First-principles data

G0W0 from r2SCAN + r2SCAN relaxation energies run on zircon (ZrSiO4), Sb_Si (remark: a charge may not be stable; the host's gap may be too narrow; not converged with the cell's size; not checked against measurements) finished: donor level (+/0) above Ev = 4.08 eV, acceptor level (0/-) above Ev = 4.01 eV
rev-vdW-DF2 run on CH2* on cod-precovered Ru(0001) (1.3 cod/nm²), 1.59 nm² cell, cod: 1,5-cyclooctadiene finished: net QTAIM charge on the adsorbate = -0.49 e, change in surface work function after adsorption = -0.09 eV, largest harmonic frequency of the adsorbed species = 2940 cm⁻¹